Task: estimate the PET-OMat-S (machine-learned potential) result for MgAgNiAl (#216).
Answer: VRH shear modulus G 39.04 GPa, aggregate Young's modulus Y (VRH) 103.6 GPa, elastic tensor component C11 129.5 GPa, elastic tensor component C12 85.23 GPa, elastic tensor component C44 57.05 GPa and Poisson's ratio νH in the Hill approximation 0.327

Q: What does rSCAN give for Sn3Ge5 (#115) (ε_biax = +1.5% in the (110) plane)?
A: The electronic DOS in a window of about ±0.2 eV centered on the Fermi energy is 0.037 states/eV per atom.